Crystal	Symmetry	Case	Theory	Remark	Result
pristine GaAs (110) facet	-	surface Ga atom (bonded to 3 As, and to O of the adsorbate; 0.5 Å below the adsorbate-free surface's top heavy atom) beside intact adsorbed HCOOH, θ = 0.74 nm⁻²	r2SCAN on r2SCAN+rVV10 geometries	-	Bader atomic charge q(Ga) in the electronic ground state 0.86 e; atoms-in-molecules (AIM) charge on Ga with the core vacancy present and its charge counted 0.83 e
Ga substituting for Nb in amorphous NbN	-	site average	r2SCAN	a learned potential made the glass	Bader charge of Ga 0.67 e; Ga Bader volume 12.6 Å3; magnetic moment of the gallium atom, m(Ga) 0 Bohr magnetons; shortest Ga–X distance (X = any atom) 2.05 Å
interstitial Ga in amorphous Y2O3	-	total cell charge 0, mean over cells of the lowest-energy site	r2SCAN	a learned potential made the glass	Bader charge of Ga 0.13 e; net spin moment 1 Bohr magnetons
pristine GaN (10-10) facet	-	surface Ga atom (bonded to 3 N, and to I of the adsorbate; level with the adsorbate-free surface's top heavy atom) beside reacted SiH2I2 (split into H2ISi (on Ga and N) and I (on Ga)), θ = 1.01 nm⁻²	r2SCAN on r2SCAN+rVV10 geometries	other products may be lower	Bader atomic charge q(Ga) in the electronic ground state 1.49 e; atoms-in-molecules (AIM) charge on Ga with the core vacancy present and its charge counted 1.71 e
NiSi2	Fm-3m	Ga on Ni's site	r2SCAN	-	Bader charge on Ga 0.05 e; Ga site moment, m(Ga) 0 Bohr magnetons; shortest gallium-silicon distance 2.48 Å
ZnS (zinc sulfide)	F-43m	Ga substituting for Zn at an intrinsic stacking fault (ISF) on (111), charge state +1	r2SCAN	-	net atomic charge of Ga from Bader analysis, site nearest the fault plane 1.35 e; nearest-neighbor distance of Ga on the site nearest the fault plane 2.30 Å; Bader charge on Ga in the bulk-like region far from the fault 1.34 e; distance between Ga and its closest neighboring atom, far from the fault 2.30 Å
interstitial Ga in amorphous Ni50Ta50	-	starting positions at the largest voids, after relaxation, mean over sites	r2SCAN	a learned potential made the glass	net atomic charge of Ga from Bader analysis, saddle point of the easiest hop -0.33 e; V_Bader(Ga) at the lowest-barrier saddle point 14.1 Å3; local moment on the Ga atom at the top of the lowest migration barrier 0 Bohr magnetons; nearest-neighbor distance of Ga at the saddle point of the lowest-barrier hop 2.31 Å
β-Ga2O3	C2/m	Be on Ga's site next to S on O's site, charge -1, on the Ga site with 4 O at 1.84 to 1.87 Å and the O site with 3 Ga at 1.84 to 1.94 Å, atom: Ga with 5 O at 1.94 to 2.11 Å and 1 S at 2.26 Å, 2.3 Å from the defect	r2SCAN	-	ground-state q_Bader(Ga) 1.87 e; Ga Bader charge variation ΔQ with respect to the perfect lattice -0.13 e
NbAl3 (niobium trialuminide)	I4/mmm	Ga_Al defect, energetically preferred site among the inequivalent ones	r2SCAN	-	Bader charge on Ga -0.58 e; Ga site moment, m(Ga) 0 Bohr magnetons; trace of the relaxation volume tensor 0.0 Å3; shortest gallium-niobium distance 2.70 Å; shortest gallium-aluminum distance 2.88 Å
V2N	P-31m	Ga migration by the interstitial mechanism	r2SCAN	-	net atomic charge of Ga from Bader analysis, lowest-energy state -0.99 e; Ga magnetic moment in the lowest-energy configuration 0 Bohr magnetons; ΔV_rel (ground state) 17.5 Å3; closest Ga-V contact in the lowest-energy structure 2.20 Å
pristine platinum (111) substrate	-	Ga atom (in CH3Ga; bonded to C, and to 3 Pt of the surface) of reacted GaMe3 (split into CH3Ga (on Pt) and 2 × CH3 (on Pt)), θ = 0.94 nm⁻²	r2SCAN on r2SCAN+rVV10 geometries	other products may be lower	Bader atomic charge q(Ga) in the electronic ground state 1.01 e; atoms-in-molecules (AIM) charge on Ga with the core vacancy present and its charge counted 1.05 e; increase in the adsorbate's Bader electron population with the core hole (an overestimate of the charge transfer) 0.94
zinc-blende gallium phosphide	-	(O_P–O_P) defect complex, charge -2, atom: Ga with 2 O at 1.97 to 1.99 Å and 2 P at 2.40 to 2.43 Å, 2.0 Å from the defect	r2SCAN	-	ground-state q_Bader(Ga) 1.24 e; Ga Bader charge variation ΔQ with respect to the perfect lattice 0.44 e
one Ga atom on free-standing monolayer 1H-MoSe2 with one Mo vacancy	-	where it lands	r2SCAN+rVV10	-	Bader charge of Ga 1.08 e; Hirshfeld magnetic moment of Ga 0.07 Bohr magnetons; net spin moment 3 Bohr magnetons; r_min(Ga–Se) 2.58 Å
bare In0.5Ga0.5As(110)	-	surface Ga atom (bonded to 3 As, and to O of the adsorbate; 2.6 Å below the adsorbate-free surface's top heavy atom) beside intact adsorbed O2, coverage 0.69 per nm²	r2SCAN on r2SCAN+rVV10 geometries	the alloy is an ordered stand-in; a bond of the surface opens	Bader atomic charge q(Ga) in the electronic ground state 1.00 e; atoms-in-molecules (AIM) charge on Ga with the core vacancy present and its charge counted 0.99 e
pristine rhodium (111) substrate	-	Ga atom (in a molecule with no bond to the surface; bonded to 3 C) of intact adsorbed GaEt3, θ = 1.01 nm⁻²	r2SCAN on r2SCAN+rVV10 geometries	at best metastable, as a reacted form is lower; a charge-transfer final state, so the main line may lie higher	atoms-in-molecules (AIM) charge on Ga with the core vacancy present and its charge counted 1.20 e; increase in the adsorbate's Bader electron population with the core hole (an overestimate of the charge transfer) 0.74